Computed values

We ran r2SCAN on PuAgZnAs2 (P3m1) and found that its enthalpy of formation is -0.6 eV atom⁻¹.

When Ni2Pt5Cu2 (C2/m) is calculated with r2SCAN, the enthalpy of formation is -0.1 eV atom⁻¹.

We ran r2SCAN on Ga4Zn3AgBa2 (#115) and found that its enthalpy of formation is -0.3 eV atom⁻¹.

We ran r2SCAN+rVV10 on AgIBr2 (#12) and found that its enthalpy of formation is -0.2 eV atom⁻¹.